formula & symmetry & functional & formation energy [eV atom⁻¹] \\
\hline
rhombohedral CaPbFe₂O₆ & R32 & r2SCAN+rVV10 & -1.85 \\